DFT results

KLi2NbO4 [Cc, monoclinic]; r²SCANh; formation energy from the elements -2.51 eV per atom
Ba2NiRhO6 [Fm-3m, cubic]; HSE06; computed min. direct gap 1.15 eV; density 6.91 g cm⁻³
CrTiV2O6 [R3]; r²SCAN+rVV10; magnetic moment per atom 0.00 μB/atom
K2MnF5 [P-1, triclinic]; PBEsol; density 2.94 g cm⁻³ [measured: K2MnF5 (phase not stated): density = 2.985 g/cm³ (298 K)]
ilmenite-type MgSnO3 [R-3]; vdW-DF-cx; density 5.56 g cm⁻³; E_compound − E_competing phases -2 meV/atom
GeMo2Si3N8 [P3m1, trigonal]; DD-r²SCANH with spin-orbit coupling; DD-r²SCANH direct–fundamental gap difference Eg,dir − Eg 0.32 eV
CrBrCl [I41md, tetragonal]; r²SCAN+U; formation energy from the elements -1.16 eV per atom
Li4MgCo3O8 [R-3m, rhombohedral]; r²SCAN+U; largest local moment 0.95 μ_B; net magnetization 0.00 T; energy of the lowest non-ferromagnetic order relative to the ferromagnetic state -1 meV per magnetic atom
LaAl2 [I41/amd]; r²SCAN; formation energy from the elements -0.50 eV per atom [measured: LaAl2 (Fd-3m): formation enthalpy = -150.62 kJ/mol (298 K)]
NaEuAlNbO6 [Cm, monoclinic]; PBEsol; energy to promote an f electron to empty band states (Hubbard-I limit) 8.5 eV
CuVF6 [P21/c, monoclinic]; r²SCAN+U+rVV10; computed min. direct gap 0.26 eV
Li2MnCrO4 [C2/c, monoclinic]; HSE06; computed Eg 3.36 eV
LiMnB4 [P6/mmm, hexagonal]; r²SCAN; formation energy from the elements -0.24 eV per atom
GdO(OH) [P21/m, monoclinic]; PBE; largest local moment 6.80 μ_B; net magnetization 0.00 T; energy of the lowest non-ferromagnetic order relative to the ferromagnetic state -7 meV per magnetic atom
kesterite-type Cu2ZnSiSe4; HSE06; formation energy from the elements -0.56 eV per atom
tetragonal CaMnO3; r²SCAN; density 4.64 g cm⁻³; E_compound − E_competing phases 18 meV/atom; cohesive energy (E_coh) 5.37 eV per atom
Ba3Ho4O9 [R32, rhombohedral], gap: HSE06, wavelength: 589, thickness: 500; PBEsol with independent particles and HSE06's gap, at 589 nm (remark: 4f levels left out); sub-direct-gap refractive index n(589 nm) 2.03; Δn at 589 nm (for hν < direct Eg) 0.031
HfTiF8 [C2/c, monoclinic]; r²SCAN+rVV10; K0 83 GPa
BaSb [P-6m2, hexagonal]; r²SCAN+rVV10; cell volume per atom 42.7 Å³/atom
BF3 [P3121, trigonal]; HSE06; computed min. direct gap 10.84 eV
Hf7O8N4 [P1, triclinic], gap: HSE06, wavelength: 589, thickness: 500; r²SCAN+rVV10 with independent particles and HSE06's gap, where absorption reaches 1 per μm (remark: by direct transitions alone, 0.12 eV above the indirect gap); E(α = 1 μm⁻¹) 4.74 eV
CrO2Cl2 [Fdd2]; PBE; magnetic moment per atom 0.00 μB/atom
NiPt2Zn [I4/mmm, tetragonal]; PBE; magnetic moment per atom 0.27 μB/atom
SrZnB2O5 [C2, monoclinic]; PBE; density 3.79 g cm⁻³; E_compound − E_competing phases 25 meV/atom; cohesive energy (E_coh) 5.83 eV per atom
alpha-NaFeO2-type SrHfN2 [R-3m], compare: structure; PBE; volume per atom (PBE) 14.46 Å³/atom; formation energy ΔEf at the Perdew–Burke–Ernzerhof level -1.336 eV per atom
VIBr2 [Cmcm]; r²SCAN+rVV10; cell volume per atom 30.6 Å³/atom
Hf3Hg [R3m, rhombohedral]; r²SCAN; computed Eg 0.00 eV
K2LuReH6 [Fm-3m, cubic]; r²SCAN+rVV10; cell volume per atom 12.2 Å³/atom
TlFe2OF5 [Immm, orthorhombic]; r²SCAN+U fit to orders; width of the magnon spectrum from mapping the energies of magnetic orders onto a spin model 84 meV; Weiss constant from a fit to ordered spin states -917 K; magnon velocity from energy mapping 29.3 km/s; molecular-field Néel point (fit to ordered spin states) 868 K
BiFeF6 [R-3, rhombohedral]; r²SCAN+U; relative volume change on filling with lithium 3.1 %; V_avg for Li intercalation 3.26 V; average Li binding energy at interstitial sites 3.26 eV per atom; number of Li atoms inserted per formula unit 1; energy above competing phases after full Li insertion 67 meV/atom
Sr2Mn4GeP3 [P3m1]; r²SCAN; cell volume per atom 21.5 Å³/atom
MoGe2 [Pnma]; r²SCAN; K0 172 GPa